{"compound": "rhombohedral InGaO₃", "space_group": "R3̄", "system": "(0001) surface plane, film thickness 19.1 Å", "observed": "bulk InGaO3 (β-Ga2O3 type, C2/m): band gap = 3.3 eV (approximate)", "method": "DFT (PBE)", "calculated Eg (direct) [eV]": 1.494}